Formula; Symmetry; experimental value; Method; Remark; Formation energy [eV per atom]
MoZr₃Hf₂N₆; P6̄2m; -; SCAN; -; -1.69
Rb₃BrI₂; P3̄m1; -; HSE06; -; -1.78
HfBi₂CdO₆; R3; -; HSE06; -; -1.89
InTi₄SiC₂; P6̄m2; -; PBEsol; -; -0.82
PbGe₉; Cm; -; PBEsol; -; 0.08
SnTi₂Mg; P4/mmm; -; LDA; -; -0.23
HfTi₄C₄; I4/m; -; OFR2; -; -0.99
WNb₄C₂N₃; P6̄m2; -; MACE-MPA-0 (machine-learned potential); -; -0.68
fluorite-type LaH2; Fm-3m; formation enthalpy -49.6 kcal/mol (dissociation pressure); LAK; -; -0.78
SnHfS₃Se; Pm; -; SCAN; doubtful: it includes the strain energy of another functional's geometry; -1.03
SnIn₂HgI₄; C2/m; -; MACE-MPA-0 (machine-learned potential); -; -0.56
Mn2As7P; P1; -; HSE06; -; 0.13
Pt₃PdNi₄; I4/mmm; -; PET-OMat-S (machine-learned potential); -; -0.07
RhTiZr₂; P4/mmm; -; RPA@PBEsol; doubtful: it includes the strain energy of another functional's geometry; -0.39
Cd₂NiCo; P4/mmm; -; HSE06; -; 0.42
Pd₃K₂Se₄; Fmmm; -; r2SCAN+D3(BJ); -; -0.79
Au₃PdTa₂; P4mm; -; AM05; -; -0.16
InSbSe₂; P4/mmm; -; PBEsol+D3(BJ); doubtful; -0.25
Ti₂Ta; Cmmm; -; r2SCAN+D3(BJ); -; 0.12
PtMgLaGe₂; I4̄m2; -; r2SCAN; -; -0.89
VTiP; P6̄2m; -; r2SCAN; -; -1.08
SnCuNi₂; P6₃/mmc; -; PET-OMat-S (machine-learned potential); -; -0.01
Be₃Hg₂S₄Se; R3m; -; r2SCAN+D4; -; -0.69
InTi2C; R3m; -; rev-vdW-DF2; -; -0.71